Computed values

P on Si's site with added H near the interface of nitrided SiO2 on the polar faces of 4H-SiC, 5.8 Å inside 4H-SiC at interface 1 with nitrided SiO₂ (Si face, (0001)) | hybrid DFT (HSE06) (remark: one site in one model; shallow levels aren't counted; the passivant doesn't stay bonded at the defect) | stable charge state in the p-type limit (E_F at the top of the 4H-SiC valence band) 2 e | stable charge q for a Fermi energy at the 4H-SiC conduction-band edge 0.00 e